Crystal, Space group, Case, Method, Formation enthalpy [eV atom⁻¹]
InAu2Bi, Amm2, -, DFT (r2SCAN), -0.11
ordered Ta₂Mo₀.₅W₀.₅Fe, "P4/mmm, No. 123", 1:1 superlattice, MACE-MPA-0 (machine-learned potential), -0.15
LuScNAs, "P2₁/m, No. 11", 2:2 superlattice, DFT (r2SCAN), -1.64
CuHg2BSe4, I-4, -, PBEsol+D3(BJ), -0.12